DFT results

When hexagonal Co1 K1 O2 (P63/mmc, no. 194) is calculated with GGA-PBEsol, the bulk modulus is 144 GPa.